Compound	Space group	Case	Theory	Remark	Energy relative to the R3m ordering with 20% unlike pairs [meV per atom]
ScIn2Al2N5	R3m	R3m order with 10% unlike pairs	PBEsol	-	-3.899
rhombohedral ordered GeS0.25Se0.25Te0.5	R3m	R3m order with 10% unlike pairs	PET-MAD-S 1.6 (machine-learned potential)	-	-1.760
rhombohedral ordered PbS0.25Se0.5Te0.25	R3m	R3m order with 30% unlike pairs	GAM	doubtful: it includes the strain energy of another functional's geometry	-0.191
rhombohedral ordered Cd0.4Hg0.2Zn0.4Te	R3m	R3m order with 40% unlike pairs	SG4	doubtful: it includes the strain energy of another functional's geometry	-0.721
TaNb2WC4	R3m	R3m order with 10% unlike pairs	r²SCAN	doubtful	10.70
Al5N2PAs2	R3m	R3m order with 30% unlike pairs	r²SCAN	-	-0.830
rhombohedral ordered WS1.5Se0.5	R3m	R3m order with 15% unlike pairs	HSE06+D3(BJ)	doubtful: it includes the strain energy of another functional's geometry	0.807
rhombohedral GaAl2B2Sb5	R3m	R3m order with 30% unlike pairs	PBEsol	-	2.609